Compound  Symmetry  Method  p-type Fermi-level pinning energy above the valence-band maximum [eV]  E_CBM − E_pin for n-type doping [eV]
bixbyite In2O3  Ia-3  the study of doping limits (r2SCAN, against HSE06's band edges)  0.94  -2.19